First-principles data

diamond (C), substitutional Mg, total spin moment of 2 μB in the 0 charge state and 1 μB in the -1 charge state / DD-r²SCAN (remark: such values missed their lab check) / emission width at 0 K (electron capture at charge 0) 0.26 eV / emission width at 0 K (hole capture at charge -1) 0.25 eV
wurtzite GaN, As–N complex (As_N–N_i), total spin moment of 1 μB in the 0 charge state and 0 μB in the -1 charge state / r2SCAN (remark: the pair isn't bound at some charges; such values missed their lab check) / emission width at 0 K (hole capture at charge -1) 0.36 eV
4H-SiC, Sc–Sc complex (Sc_Si–Sc_Si), both on k sites of Si, spin moment 0 μB in charge state 0 and 1 μB in charge state -1, metastable in charge state -1 / DD-r²SCAN (remark: the spin is unsure; may be a broken-symmetry spin state; such values missed their lab check) / emission width at 0 K (electron capture at charge 0) 0.41 eV
alpha-Al2O3 (space group R-3c), interstitial Cu, net spin 2 μB at charge +3 and 1 μB at charge +2 / DD-r²SCAN (remark: such values missed their lab check) / emission width at 0 K (electron capture at charge +3) 0.82 eV
alpha-quartz SiO2, Mg–Li complex (Mg_Si–Li_i), total spin moment of 2 μB in the +1 charge state and 1 μB in the 0 charge state / r2SCAN (remark: the spin is unsure; such values missed their lab check) / emission width at 0 K (electron capture at charge +1) 0.57 eV
hexagonal La2O3, Co-on-La substitution, total spin moment of 3 μB in the -1 charge state and 2 μB in the -2 charge state, with a metastable structure in the -1 charge state / HISS (remark: it has rearranged away from the named sites; the host also self-traps holes; such values missed their lab check) / emission width at 0 K (hole capture at charge -2) 0.47 eV
monoclinic Ga2O3, Sn–vacancy complex (Sn_Ga–V_O), 4 O around the Ga site (mean 1.84 Å) and 3 Ga around the O site (mean 1.91 Å), M = 1 μ_B for charge +2, 0 μ_B for charge +1, charge +2 in its metastable form / HISS (remark: one charge is never the lowest (negative U); the pair isn't bound at some charges; such values missed their lab check) / emission width at 0 K (electron capture at charge +2) 0.51 eV
wurtzite AlN, Si–vacancy complex (Si_Al–V_N), total spin moment of 0 μB in the 0 charge state and 1 μB in the -1 charge state / r2SCAN (remark: such values missed their lab check) / emission width at 0 K (hole capture at charge -1) 0.53 eV
diamond cubic Si, Al–C complex (Al_Si–C_i), total spin moment of 1 μB in the 0 charge state and 0 μB in the -1 charge state, with a metastable structure in the -1 charge state / r2SCAN (remark: such values missed their lab check) / emission width at 0 K (hole capture at charge -1) 0.11 eV
cubic Y2O3 (space group Ia-3), vanadium (V, which isn't a vacancy) on Y's site, on the Y site with 6 O neighbours at a mean 2.28 Å, net spin 0 μB at charge +2 and 1 μB at charge +1 / HISS (remark: such values missed their lab check) / emission width at 0 K (electron capture at charge +2) 0.61 eV
monoclinic HfO2, C–Si complex (C_O–Si_Hf), O site with Hf coordination number 3 and average bond distance 2.08 Å, supercell moment 1 μB for charge +3, 0 μB for charge +2 / HSE06 (remark: it has rearranged away from the named sites; such values missed their lab check) / emission width at 0 K (electron capture at charge +3) 0.56 eV
HfZrO4 (space group Pc), N on O's site, on the O site with 2 Hf + 1 Zr neighbours at a mean 2.11 Å, net spin 1 μB at charge 0 and 0 μB at charge -1, in a metastable form at charge -1 / DD-r²SCAN (remark: one charge is never the lowest (negative U); the host also self-traps holes; such values missed their lab check) / emission width at 0 K (hole capture at charge -1) 0.55 eV
zircon-type HfSiO4, Co-on-Hf substitution, total spin moment of 5 μB in the 0 charge state and 4 μB in the -1 charge state / HISS (remark: such values missed their lab check) / emission width at 0 K (electron capture at charge 0) 0.62 eV
InGaZnO4 (space group P2/m, monoclinic), W–vacancy complex (W_In–V_Ga), ordered-cation cell, In site, coordination number 6 (O), d_avg = 2.19 Å, M = 0 μB (q = 0), M = 1 μB (q = -1), metastable at q = 0 / DD-r²SCAN (remark: the same atoms are lower as another defect; such values missed their lab check) / emission width at 0 K (hole capture at charge -1) 0.43 eV
diamond-cubic Ge (space group Fd-3m, cubic), S-vacancy complex (S_Ge–V_Ge), total spin moment of 0 μB in the 0 charge state and 1 μB in the -1 charge state / HSE06 (remark: the spin is unsure; depends on the cell's size; such values missed their lab check) / emission width at 0 K (electron capture at charge 0) 0.08 eV / emission width at 0 K (hole capture at charge -1) 0.04 eV
zinc-blende GaAs (space group F-43m, cubic), Ag-on-Ga substitution, total spin moment of 2 μB in the 0 charge state and 1 μB in the -1 charge state / HISS (remark: such values missed their lab check) / emission width at 0 K (electron capture at charge 0) 0.11 eV / emission width at 0 K (hole capture at charge -1) 0.10 eV
zinc-blende GaP (space group F-43m), Mo on Ga's site, net spin 2 μB at charge +1 and 1 μB at charge 0 / HISS (remark: such values missed their lab check) / emission width at 0 K (electron capture at charge +1) 0.13 eV / emission width at 0 K (hole capture at charge 0) 0.13 eV
beta-Si3N4 (space group P63/m), Al on Si's site next to C on Si's site, net spin 1 μB at charge -2 and 0 μB at charge -3 / r2SCAN (remark: the pair isn't bound at some charges; such values missed their lab check) / emission width at 0 K (hole capture at charge -3) 0.78 eV